First-principles data

Crystal	Space group	Case	Theory	Theoretical electronic band gap [eV]
trigonal Al3Ga5Te3Se5	P3m1	under an applied pressure of 1 GPa	M06-SX	1.1